Calculated properties

Experiment gives AgGaS2 (I-42d) a shear modulus of 19 GPa, a Young's modulus of 52 GPa, a Poisson's ratio of 0.37, a C11 of 87.9 GPa (tetragonal, single crystal, 298 K), a C12 of 58.4 GPa (tetragonal, single crystal, 298 K) and a C13 of 59.2 GPa (tetragonal, single crystal, 298 K). When tetragonal silver thiogallate is calculated with BEEF-vdW, the isotropic shear modulus is 18.7 GPa, the isotropic Young's modulus is 50.4 GPa, the isotropic Poisson's ratio is 0.345, the elastic constant C11 is 73.8 GPa, the elastic constant C12 is 45.4 GPa and the elastic constant C13 is 46.3 GPa.